1. bare Cu(111) slab, reaction Ru(tmm)(CO)3 → C7H5O3Ru* + H* (by C-H scission; Ru(tmm)(CO)3 = tricarbonyl(trimethylenemethane)ruthenium), 0.88 nm² cell, gas at 10 Pa: transition-state theory on r2SCAN+rVV10 (remark: this method missed its lab check on sticking probabilities; a lower, reacted state exists; assumes that the H is carried off) lg(r_net / s⁻¹) per site, competing pathways excluded, T = 150 °C 1.8, lg(r_net / s⁻¹) per site, competing pathways excluded, T = 250 °C 1.4, lg(r_net / s⁻¹) per site, competing pathways excluded, T = 350 °C 1.1, lg(r_net / s⁻¹) per site, competing pathways excluded, T = 450 °C 0.9
2. amorphous HfO2 with 6.7 OH/nm², reaction O-H* + Hf(NMe2)4 → O-Hf(NMe2)3* + HNMe2 (Hf(NMe2)4 = tetrakis(dimethylamido)hafnium) at a full inhibitor layer of 1,2-ethanedithiol (bound by ethanedithiol + OH* → C2H5S2* + H2O; 3.3 per nm²), 1.19 nm² cell: HSE06-D3(BJ)//r2SCAN+rVV10 (remark: not checked against measurements; from a constrained structure, not a true saddle; one patch of a glass that a learned potential made) apparent activation energy relative to the separated reactants 0.73 eV, Ea from the adsorbed state 1.64 eV, ΔETS = ETS(with inhibitor) − ETS(without inhibitor), best site on each surface 2.78 eV
3. bare W(110) slab, reaction LaCp3 → C15H14La* + H* (by C-H scission; LaCp3 = tris(cyclopentadienyl)lanthanum) at a full inhibitor layer of aniline (bound by aniline → C6H6N* + ½ H2; 2.7 per nm²), less one molecule per cell,, 1.48 nm² cell: r2SCAN+rVV10 QTAIM charge of the reacting W atom at the transition state 0.26 e, QTAIM charge of the reacting C atom at the transition state -0.52 e, QTAIM charge of the reacting H atom at the transition state -0.21 e
4. bare TiN(100) surface, reaction NiCp2 → Ni(C5H5)* + C5H5* (NiCp2 = bis(cyclopentadienyl)nickel) at a full inhibitor layer of aniline (bound by aniline → C6H6N* + ½ H2; 4.5 per nm²), 1.78 nm² cell, gas at 10 Pa: transition-state theory on rev-vdW-DF2//r2SCAN+rVV10 (remark: not checked against measurements; from a constrained structure, not a true saddle; its electronic state is in doubt; the final products' energy is unknown; with estimated vibrations) lg(r_net / s⁻¹) per site, competing pathways excluded, T = 150 °C -89.8, lg(r_net / s⁻¹) per site, competing pathways excluded, T = 250 °C -72.6, lg(r_net / s⁻¹) per site, competing pathways excluded, T = 350 °C -60.9
5. amorphous Ta2O5 with 4.7 OH per nm², reaction O-H* + MoCl5 → O-MoCl4* + HCl at a full inhibitor layer of butanethiol (bound by BuSH + OH* → C4H9S* + H2O; 3.1 per nm²), less one molecule per cell,, 1.27 nm² cell: optB88-vdW//r2SCAN+rVV10 (remark: not checked against measurements; one patch of a glass that a learned potential made; the slab has a lower form) reaction energy from the separated reactants to the separated products -0.31 eV
6. adsorbate-free Mo(110) paired with beta-Si3N4(0001) having 6.0 OH and 6.0 NH per square nanometre, initial uptake of bis(ethylbenzene)molybdenum with no inhibitor, precursor at 10 Pa: transition-state theory on r2SCAN+rVV10 (no better than guessing on published processes) (remark: this method missed its lab check on sticking probabilities; first steps on ideal surfaces, not a film's selectivity; the limits are for a further step that takes 1 s or no time; the slab has a lower form; this approach missed its lab check on selectivity; uptake on Mo(110) may be too high; uptake on hydroxylated Si3N4 may be too low) log₁₀ of uptake rate on Mo(110) over hydroxylated Si3N4 (lower limit, 150 °C) 14.0, log₁₀ of uptake rate on Mo(110) over hydroxylated Si3N4 (lower limit, 250 °C) 12.3, log₁₀ of uptake rate on Mo(110) over hydroxylated Si3N4 (lower limit, 350 °C) 11.2, upper bound on log₁₀(r_Mo(110)/r_Si3N4) for hydroxylated Si3N4 at 150 °C 16.5, upper bound on log₁₀(r_Mo(110)/r_Si3N4) for hydroxylated Si3N4 at 250 °C 17.0, upper bound on log₁₀(r_Mo(110)/r_Si3N4) for hydroxylated Si3N4 at 350 °C 16.5
7. Ru(0001)-(1×1)-H with H in fcc sites, reaction HfCp(NMe2)3 → Hf(C5H5)(NMe2)2* + NMe2* (HfCp(NMe2)3 = (cyclopentadienyl)tris(dimethylamido)hafnium), 1.01 nm² cell: RPBE//r2SCAN+rVV10 (remark: r2SCAN+rVV10 missed its lab check on barriers; a lower, reacted state exists; an approximate top, which may be no true saddle; crowded by its periodic images) Ea from the adsorbed state 2.58 eV
8. wurtzite CoO(0001) with 5.7 bridging OH per nm² (a model of cobalt's native oxide), carrying the product of Ru(EtCp)2 → C14H17Ru* + H* (by C-H scission, and then H2O leaves to the gas, taking the surface's OH with it), reaction Ru(EtCp)(C7H8)* + H2 → RuH(C7H8)* + EtCpH, 1.40 nm² cell, gas at 10 Pa: transition-state theory on optB88-vdW//r2SCAN+rVV10 (remark: not checked against measurements; a higher saddle may lie on the way; a lower path may exist; a spin crossing wasn't calculated; other bonds change too; the precursor's own reaction is doubtful; this method nearly closes the oxide's gap) lg(r_net / s⁻¹) per site, competing pathways excluded, T = 150 °C -14.9, lg(r_net / s⁻¹) per site, competing pathways excluded, T = 250 °C -10.5, lg(r_net / s⁻¹) per site, competing pathways excluded, T = 350 °C -7.7, lg(r_net / s⁻¹) per site, competing pathways excluded, T = 450 °C -6.0
9. (110) face of molybdenum with a half monolayer of atomic oxygen adsorbed in threefold hollow positions (2×1 periodicity), reaction Ru(EtCp)2 → C14H17Ru* + H* (by C-H scission, with the H going to the surface's O; Ru(EtCp)2 = bis(ethylcyclopentadienyl)ruthenium), 1.12 nm² cell: r2SCAN+rVV10 (remark: this method missed its lab check on barriers; crowded by its periodic images) Ea from the adsorbed state 0.60 eV, apparent activation energy relative to the separated reactants -0.54 eV
10. Si(100)-(2×1), with one H on each dimer atom, carrying the product of Si-H* + MoCp2H2 → Si-MoH2(C5H5)* + CpH, reaction MoH2(C5H5)* + H2 → MoH3* + CpH, 1.18 nm² cell, gas at 10 Pa: transition-state theory on ωB97M-V//r2SCAN+rVV10 (remark: not checked against measurements; a barrierless path may exist; a higher saddle may lie on the way; the precursor's own reaction is doubtful; the saddle covers only part of the step) Arrhenius activation energy referenced to the adsorbed state at 250 °C 1.65 eV, log k (base 10, k in s⁻¹) for the surface reaction from the adsorbed state at 250 °C -7.5, log10(k_rev/s⁻¹) at 250 °C -0.5, lg(rf / s⁻¹) per site, reverse reaction excluded, T = 250 °C -13.9
11. a-Si3N4 with 4.3 F/nm² and 4.3 NH/nm², reaction Ru(PhEt)(Et-chd) → Ru(PhEt)* + Et-chd (Ru(PhEt)(Et-chd) = (1-ethyl-1,4-cyclohexadiene)(ethylbenzene)ruthenium), 1.16 nm² cell: rev-vdW-DF2//r2SCAN+rVV10 (remark: r2SCAN+rVV10 missed its lab check on barriers; a higher saddle may lie on the way; a lower path may exist; an approximate top, which may be no true saddle; crowded by its periodic images; its edge-sharing tetrahedra may be unusually reactive; one patch of a glass that a learned potential made; the slab has a lower form) Ea from the adsorbed state 1.99 eV
12. NH2/OH/NH-terminated amorphous Si2N2O (1.7, 3.4 and 3.4 groups/nm², respectively), reaction N-H* + Ru(EtCp)2 → N-Ru(EtCp)* + EtCpH (Ru(EtCp)2 = bis(ethylcyclopentadienyl)ruthenium) at a full inhibitor layer of (dimethylamino)trimethylsilane (bound by SiMe3(NMe2) + H* → SiC3H9* + C2H7N; 2.5 per nm²), 1.18 nm² cell, gas at 10 Pa: transition-state theory on optB88-vdW//r2SCAN+rVV10 (remark: not checked against measurements; a higher saddle may lie on the way; from a constrained structure, not a true saddle; its edge-sharing tetrahedra may be unusually reactive; one patch of a glass that a learned potential made; the slab has a lower form; with estimated vibrations) lg(r_net / s⁻¹) per site, competing pathways excluded, T = 150 °C -32.4, lg(r_net / s⁻¹) per site, competing pathways excluded, T = 250 °C -26.5, lg(r_net / s⁻¹) per site, competing pathways excluded, T = 350 °C -22.5
13. Ge(100)-(2×1), with one H on each dimer atom, reaction Ge-H* + PH2(tBu) → Ge-tBu* + PH3 (PH2(tBu) = (tert-butyl)phosphine), 1.28 nm² cell, gas at 10 Pa: transition-state theory on HSE06-D3(BJ)//r2SCAN+rVV10 (remark: r2SCAN+rVV10 missed its lab check on sticking probabilities; from a constrained structure, not a true saddle; with estimated vibrations) lg(r_net / s⁻¹) per site, competing pathways excluded, T = 150 °C -20.1, lg(r_net / s⁻¹) per site, competing pathways excluded, T = 250 °C -16.3, lg(r_net / s⁻¹) per site, competing pathways excluded, T = 350 °C -13.7, lg(r_net / s⁻¹) per site, competing pathways excluded, T = 450 °C -11.8
14. bare TaN(100) (cubic, distorted), reaction Hf(NMe2)4 → C8H23HfN4* + H* (by C-H scission, on the surface's metal atoms; Hf(NMe2)4 = tetrakis(dimethylamido)hafnium), 1.54 nm² cell, gas at 10 Pa: transition-state theory on rev-vdW-DF2//r2SCAN+rVV10 (remark: this method missed its lab check on sticking probabilities; a structure isn't fully relaxed; its electronic state is in doubt; the ideal slab's distortion is peculiar to this cell) log10(k_rev/s⁻¹) at 250 °C 3.3, log10 of the reactive sticking probability at 250 °C 0.0
15. Si0.5Ge0.5(100)-(2×1), with one H on each dimer atom, SiCl4 adsorbed, 1.22 nm² cell: HSE06-D3(BJ)//r2SCAN+rVV10 (remark: not checked against measurements; one random arrangement of the alloy) molecular adsorption energy (negative if bound) -0.49 eV
16. amorphous Al2O3 with 7.2 OH per nm², reaction O-H* + InCp → O-In* + CpH (InCp = (cyclopentadienyl)indium) at a full inhibitor layer of (dimethylamino)trimethylsilane (bound by SiMe3(NMe2) + H* → SiC3H9* + C2H7N; 2.7 per nm²), 1.11 nm² cell, gas at 10 Pa: transition-state theory on optB88-vdW//r2SCAN+rVV10 (remark: not checked against measurements; one patch of a glass that a learned potential made; the slab has a lower form; with estimated vibrations) lg(r_net / s⁻¹) per site, competing pathways excluded, T = 150 °C -1.4, lg(r_net / s⁻¹) per site, competing pathways excluded, T = 250 °C -1.1, lg(r_net / s⁻¹) per site, competing pathways excluded, T = 350 °C -0.8
17. amorphous SiO2 with 4.1 OH/nm², reaction O-H* + HfCl4 → O-HfCl3* + HCl at a full inhibitor layer of (tert-butyl)(dimethylamino)dimethylsilane (bound by SiMe2(tBu)(NMe2) + H* → SiC6H15* + C2H7N; 2.1 per nm²), less one molecule per cell,, 1.45 nm² cell, gas at 10 Pa: transition-state theory on ωB97M-V//r2SCAN+rVV10 (remark: not checked against measurements; one patch of a glass that a learned potential made; the slab has a lower form; with estimated vibrations) lg(r_net / s⁻¹) per site, competing pathways excluded, T = 150 °C 4.1, lg(r_net / s⁻¹) per site, competing pathways excluded, T = 250 °C 4.1, lg(r_net / s⁻¹) per site, competing pathways excluded, T = 350 °C 4.0
18. W native oxide, modeled as a-WO3 with 4.1 OH/nm², reaction C5H13O3Si* + H* → C5H14O3Si at a full inhibitor layer of trimethoxy(propyl)silane (bound by Si(nPr)(OMe)3 + H* → SiC5H13O2* + CH4O; 2.0 per nm²), 1.46 nm² cell: transition-state theory on optB88-vdW//r2SCAN+rVV10 (remark: r2SCAN+rVV10 missed its lab check on layers' densities and losses; one patch of a glass that a learned potential made; the reference surface relaxed to a lower form) Arrhenius activation energy for the forward reaction (250 °C) 1.75 eV, decadic logarithm of the rate constant for the forward step in s⁻¹ at 250 °C -4.2, log10(k_rev/s⁻¹) at 250 °C 2.2
19. amorphous MoO3 with 4.1 OH per nm² (a model of molybdenum's native oxide), carrying the product of Mo(MeCp)(CO)2(NO) → Mo(MeCp)(CO)(NO)* + CO, H2 adsorbed, 1.46 nm² cell: rev-vdW-DF2//r2SCAN+rVV10 (remark: not checked against measurements; one patch of a glass that a learned potential made; the precursor's own reaction is doubtful) molecular adsorption energy (negative if bound) -0.08 eV
20. bare NiAl(110) surface, reaction HfCp(NMe2)3 → Hf(NMe2)3* + C5H5* (HfCp(NMe2)3 = (cyclopentadienyl)tris(dimethylamido)hafnium), 0.92 nm² cell: r2SCAN+rVV10 (remark: not checked against measurements) ΔE_rxn (separated reactants → adsorbed products, surface annealed) -1.33 eV
21. AlN(0001), with NH2 on three in four of the top Al atoms and NH3 on the rest, carrying the product of N-H* + RuCp2 → N-Ru(C5H5)* + CpH, reaction Ru(C5H5)* + H2 → RuH* + CpH, 1.00 nm² cell, gas at 10 Pa: transition-state theory on HSE06-D3(BJ)//r2SCAN+rVV10 (remark: not checked against measurements; a structure isn't fully relaxed; an approximate top, which may be no true saddle; the polar slab has an unscreened field; the product can fall back, so it assumes a further step that takes 1 s; the reference surface relaxed to a lower form; the saddle covers only part of the step) lg(r_net / s⁻¹) per site, competing pathways excluded, T = 150 °C -23.9, lg(r_net / s⁻¹) per site, competing pathways excluded, T = 250 °C -21.3, lg(r_net / s⁻¹) per site, competing pathways excluded, T = 350 °C -17.3, lg(r_net / s⁻¹) per site, competing pathways excluded, T = 450 °C -14.0
22. hydroxyl-covered hexagonal La2O3(0001) (OH coverage 10.0 nm⁻²), (cyclopentadienyl)tris(dimethylamido)hafnium adsorbed, 1.20 nm² cell, gas at 10 Pa: transition-state theory on HSE06-D3(BJ)//r2SCAN+rVV10 (remark: not checked against measurements; includes a rearrangement of the surface; the slab has a lower form; the surface has many forms, and lower ones may exist) log10 of the equilibrium fractional coverage of the molecular (non-dissociated) precursor state at 250 °C, ignoring its reactions -4.1
23. Cu2O(100) with 5.6 bridging OH per nm² (a model of copper's native oxide), carrying the product of Ru(C6H6)(chd) → C12H13Ru* + H* (by C-H scission, and then H2O leaves to the gas, taking the surface's OH with it), reaction Ru(chd)(C6H5)* + H2 → RuH(C6H5)(chd·H)*, 1.43 nm² cell, gas at 10 Pa: transition-state theory on r2SCAN+rVV10 (remark: not checked against measurements; a barrierless path may exist; a lower path may exist; the precursor's own reaction is doubtful; with estimated vibrations) log10 of the attempt frequency for reaction from the adsorbed state in s⁻¹ at 250 °C 12.2, log k (base 10, k in s⁻¹) for the surface reaction from the adsorbed state at 250 °C -3.9
24. hydroxylated monoclinic ZrO2(-111), with 4.5 bridging OH per nm², carrying the product of O-H* + Mo(NMe2)4 → O-Mo(NMe2)3* + HNMe2, H2 adsorbed, 1.33 nm² cell: optB88-vdW//r2SCAN+rVV10 (remark: not checked against measurements; a bond of the adsorbed molecule is much longer than in the gas; includes a rearrangement of the surface; the precursor's own reaction is doubtful) molecular adsorption energy (negative if bound) -0.14 eV